First-principles data

Calculations on a neutral arsenic antisite on the indium site (As_In) (site 5 of 5) in In5GaP4As2 (P3m1) (36-atom supercell, referenced to the pure elements) with MACE-MPA-0 (machine-learned potential) yield a formation energy of 1.57 eV.
With DFT-PBEsol, we obtain for the neutral tellurium vacancy (V_Te) (site 2 of 3) in Sc5SbTe5 (P-1) (33-atom supercell, referenced to the pure elements) a formation energy of 3.51 eV.
Calculations on the neutral oxygen vacancy (Vac_O) (site 5 of 5) in calcium vanadium manganese oxide Ca2VMnO7 (Cm) (33 atoms/cell) with r2SCAN+rVV10 yield a net spin magnetic moment per cell of 8 μB and a highest spin magnetic moment among all atomic sites of 2.383 μB.
Calculations on the (010) surface of Pb3S2Se (P21/m) (8.4 Å film) with DFT (LDA) (remark: doubtful: it includes the strain energy of another functional's geometry) yield a surface formation energy of 0.43 J/m2.
Calculations on chlorine-site bromine (Br_Cl) (site 2 of 2) in titanium mercury chloride Ti2HgCl4 (C2/m) (doped with 25% bromine) with r2SCAN+D3(BJ) yield a lattice parameter a of 18.42 Å, a lattice constant b of 3.269 Å, a lattice parameter c of 5.937 Å, a doped-site bond distance d_avg, averaged over the 3 nearest neighbours of 2.659 Å and a ΔV/V (per-atom volumes) of 4.839 %.
With r2SCAN+D3(BJ), we obtain for the (10-11) surface of BaAl2Ti2O8 (P-3) (4.1 Å film) an E_vac − E_VBM of 6.70 eV.
Calculations on the scandium chromium sulfide ScCrS3 (R-3) with HSE06+SOC yield a calculated largest gap near EF of 1.722 eV, a calculated energy gap between occupied and unoccupied states of 1.722 eV, a highest spin magnetic moment among all atomic sites of 3.032 μB and a maximum absolute local orbital moment of 0.031 μB.
Calculations on the (010) surface of orthorhombic KCNS (9.9 Å thick film) with MACE-MPA-0 (machine-learned potential) yield a surface formation energy of 0.20 J/m2.